* amorphous SiBCN with 8 at.% H (Si₂₈B₂₄N₅₄C₈H₁₀ model), reaction B-C + NH3 → B-NH2 + H-C of one molecule with one B-C bond, at one 1.72 Å bond picked for a low transition state, with the attacked B bonded to 1 N and 2 C, and the leaving C to 4 B at angles of 87°, 109° and 119° to the bond, in the product: r²SCAN+rVV10 (remark: the glass is a bond-switching model) distance from the attacked B to the leaving C 2.93 Å, distance from the attacked B to the molecule's N 1.41 Å, distance from the molecule's N to the transferred H 2.22 Å, distance from the leaving C to the transferred H 1.11 Å